monoclinic POF (P2$_1$, No. 4), +3.6% uniaxial strain along [001], other dimensions held | r²SCAN+D3(BJ) (remark: doubtful) | directional harmonic mean hole mass ⟨1/m$_h$*⟩⁻¹: 1.134 m0
Cs2LiSbCl6 (Fm-3m) | HSE06 | calculated lowest direct band-gap energy E$_{dir}$: 4.155 eV | VRH shear modulus G: 9.74 GPa | Hill Young's modulus E$_H$: 25.07 GPa | elastic constant C$_{11}$: 28.79 GPa | elastic constant C$_{12}$: 15.03 GPa | elastic constant C$_{44}$: 12.30 GPa
MgSiO$_3$ post-perovskite, at 4.5 GPa | TASK | median photon energy of the optical transitions: 16.69 eV
hexagonal Zr$_6$SiAs$_2$ (P$\bar{6}$2m, No. 189), on the lattice of Zr6SiSb2 | r2SCAN | bulk elastic modulus: 89 GPa
Fe3Al (I4/mmm), -1% biaxial strain in the (001) plane | PBEsol | mean atomic volume: 11.3 A^3/atom
Fe5Si (P-3m1), -0.5% biaxial strain in the (0001) plane | PBEsol+DMFT | max. long-lived d moment (PM state): 2.199 μ_B | largest instantaneous d-electron local moment: 2.524 μ_B
tetragonal Nb$_3$B$_2$ (P4/mbm, No. 127), +1.2% biaxial strain in the (001) plane | MACE-MPA-0 (machine-learned potential) | energy relative to the unstrained structure: 6.029 meV atom⁻¹ | average in-plane normal stress (+ tensile, − compressive): 6.167 GPa
trigonal RhSBr (P3m1, No. 156) | LDA | formation energy from the elements: -0.66 eV/atom